crystal  case  method  remark  result
a-Ga-Zn-O (cation ratio Ga:Zn = 2:1)  O atom (bonded to 2 Ga and 1 Zn; 2.69 Å from the defect) at interstitial H (charge -1; as a hydroxyl; nearest metals Ga at 2.5 Å, Zn at 2.5 Å, Zn at 2.5 Å, Ga at 3.0 Å and Ga at 3.0 Å)  DFT-r2SCAN  such values missed their lab check; a learned potential made the glass; metals trap two of the electrons; includes a lasting rearrangement of the glass  C_Q (e²qQ/h) of ¹⁷O 5.81 MHz; electric field gradient asymmetry parameter 0.37
a-In-Ga-O (cation ratio In:Ga = 1:5)  O atom (bonded to 3 Ga at 1.88 to 1.92 Å), quenched sample no. 6, free of defects  DFT-r2SCAN  such values missed their lab check; a learned potential made the glass  C_Q (e²qQ/h) of ¹⁷O 6.51 MHz; electric field gradient asymmetry parameter 0.24
a-In-Zn-O (cation ratio In:Zn = 2:1)  O atom (bonded to 4 In; 2.73 Å from the defect) at an O vacancy holding one H (charge -1; as H on metal; the missing O was bonded to 3 In and 1 Zn; nearest metals In at 1.8 Å, In at 2.3 Å, Zn at 2.7 Å, In at 3.7 Å and In at 3.8 Å)  LAK on r2SCAN geometries  such values missed their lab check; a learned potential made the glass; it may ionize in a larger cell; metals trap two of the electrons, and in HSE06 such forms are almost never as stable as charge +1  C_Q (e²qQ/h) of ¹⁷O 2.11 MHz
a-InGaZnO (In:Ga:Zn = 2:3:1)  O atom (bonded to 2 In, 1 Ga and 1 Zn; 2.60 Å from the defect) at an O vacancy with one H 5.5 Å away (charge +1; as H on metal; the missing O was bonded to 1 In and 2 Ga; the metals nearest to the vacant site are Ga at 1.8 Å, Ga at 2.1 Å, In at 2.3 Å, Ga at 2.8 Å and Ga at 3.3 Å)  DFT-r2SCAN  such values missed their lab check; a learned potential made the glass  C_Q (e²qQ/h) of ¹⁷O 2.69 MHz; electric field gradient asymmetry parameter 0.81